{"compound": "aqueous species SnCl(OH)2⁻", "system": "three-coordinate pyramidal, singlet", "method": "B3LYP-D4/C-PCM with 12 explicit outer waters", "mean bond length from Sn to Cl [Å]": 2.586, "mean bond length from Sn to hydroxide [Å]": 2.132, "number of hydrogen bonds donated to the outer waters": 2, "number of hydrogen bonds accepted from the outer waters": 4}
{"compound": "[SnCl4]²⁻ anion in water", "system": "four-coordinate seesaw, total spin 0", "method": "B3LYP-D4/C-PCM with 12 explicit outer waters", "remark": "a species may have a lower form", "mean bond length from Sn to Cl [Å]": 2.736, "number of hydrogen bonds donated to the outer waters": 0.00, "number of hydrogen bonds accepted from the outer waters": 9}